## Pt5 Rh3 (space group I-4m2)
DFT-PBEsol results
density of electronic states g(E) within roughly 0.2 eV on either side of the Fermi level: 1.764 states/eV per atom

## dimolybdenum boride (space group P-31m), lattice fixed to that of Mo<sub>2</sub>C
LAK results
density of electronic states g(E) within roughly 0.2 eV on either side of the Fermi level: 0.446 states/eV per atom

## Cr5 Mo3 (space group P4/mmm)
LAK results
density of electronic states g(E) within roughly 0.2 eV on either side of the Fermi level: 0.559 states/eV per atom

## Ni3 Rh2 (space group I4/mmm)
DFT-PBEsol results
remark: doubtful
density of electronic states g(E) within roughly 0.2 eV on either side of the Fermi level: 1.924 states/eV per atom

## Al2Bi2Se5 (space group P-3m1)
DFT (r2SCAN) results
density of electronic states g(E) within roughly 0.2 eV on either side of the Fermi level: 0.285 states/eV per atom

## Cu1 Ir2 Zr3 (space group P4/mmm), lattice fixed to that of Zr<sub>3</sub>Co<sub>2</sub>Cu
DFT (LDA) results
density of electronic states g(E) within roughly 0.2 eV on either side of the Fermi level: 0.730 states/eV per atom

## ordered SrMg<sub>0.5</sub>Hg<sub>1.5</sub> (space group Cm), lattice fixed to that of Sr<sub>2</sub>MgIn<sub>3</sub>
DFT (r2SCAN) results
density of electronic states g(E) within roughly 0.2 eV on either side of the Fermi level: 0.716 states/eV per atom

## MAX-phase V<sub>2</sub>GaC, +1% strain applied along the [1-100] axis
DFT (r2SCAN) results
density of electronic states g(E) within roughly 0.2 eV on either side of the Fermi level: 0.564 states/eV per atom
elastic strain energy: 1.068 meV per atom
uniaxial stress σ (positive in tension): 2.914 GPa

## A15 Nb<sub>3</sub>Ir, +1% strain applied along the [111] axis
MN15-L results
density of electronic states g(E) within roughly 0.2 eV on either side of the Fermi level: 0.708 states/eV per atom

## Au1 Pd5 Sb1 (space group P4/mmm)
WC results
density of electronic states g(E) within roughly 0.2 eV on either side of the Fermi level: 0.523 states/eV per atom

## Cd1 N2 Si1 (space group R-3m), lattice fixed to that of CdCN<sub>2</sub>
revTPSS results
density of electronic states g(E) within roughly 0.2 eV on either side of the Fermi level: 0.162 states/eV per atom
⟨v<sub>F</sub>⟩: 3.103 10⁵ m/s

## Ir1 Sn2 (space group Fm-3m), biaxial ε<sub>∥</sub> = +1.5%, (110) plane
hybrid DFT (HSE06) results
density of electronic states g(E) within roughly 0.2 eV on either side of the Fermi level: 0.343 states/eV per atom
⟨v<sub>F</sub>⟩: 8.805 10⁵ m/s